With DFT (r2SCAN), we obtain for ZrNb3B4 (zirconium niobium boride) (space group Pmm2) a shear modulus of 189 GPa, a Young's modulus of 450 GPa, a Poisson ratio of 0.19, a density of 7.20 g/cm³, a hydrostatic bulk modulus of 243 GPa and a universal anisotropy index of 0.11.

Calculations on AlH5C6OCl2 (space group P-1) with r2SCAN+rVV10 yield a shear modulus of 5.1 GPa, a Young's modulus of 13.4 GPa, a Poisson ratio of 0.31, a density of 1.68 g/cm³, a hydrostatic bulk modulus of 11.4 GPa and a universal anisotropy index of 3.9.

Calculations on intermetallic Sc3MgAg (space group Cmcm) with DFT (r2SCAN) yield a shear modulus of 31.0 GPa, a Young's modulus of 79.8 GPa, a Poisson ratio of 0.29, a density of 4.01 g/cm³, a hydrostatic bulk modulus of 63.2 GPa and a universal anisotropy index of 2.0.

Calculations on Y2FeAl4Ge2 (yttrium iron aluminum germanide) (space group I4/mmm) with DFT (r2SCAN) yield a shear modulus of 65.2 GPa, a Young's modulus of 158 GPa, a Poisson ratio of 0.21, a density of 4.84 g/cm³, a hydrostatic bulk modulus of 92.1 GPa and a universal anisotropy index of 0.06.